First-principles data

According to PET-OMat-S (machine-learned potential), Hf6CoGa2 (space group P-62m) (pressurized to 12 GPa) has a volume of 17.6 Å³/atom.
At the r2SCAN level, Al4N3P (space group R3m) shows a density of 3.031 g/cm³, a mean distance to the nearest neighbour of 1.940 Å, a lattice constant a of 3.234 Å, a lattice constant c of 32.83 Å and a mean distance from the Al site to its first shell of neighbours of 1.940 Å.
At the PBEsol level, Zr2SiGeO8 (space group Pmma) shows a mean electron mass of 0.46 m_e.
According to SCAN, potassium manganese chloride (space group Pm-3m) (pressurized to 1 GPa) has a net moment of 0.00 μB/atom.